Computed values

HISS run on interstitial oxygen in low-density amorphous InGaZnO4 (5.24 g/cm³), peroxo species when q = 0, r(O–In) = 2.15, 2.43 Å and, for the partner atom, r(O′–In) = 2.15, 2.23 Å (remark: a learned potential made the glass; not checked against measurements, and a related check on crystals missed; a single hole may be bound too weakly; one site in one model; includes a lasting rearrangement of the glass) finished: charge-state transition level (0/-) under the CBM = 0.80 eV, charge-state transition level (-/2-) under the CBM = 1.97 eV, charge-state transition level (0/-) referenced to the VBM = 2.68 eV, charge-state transition level (-/2-) referenced to the VBM = 1.50 eV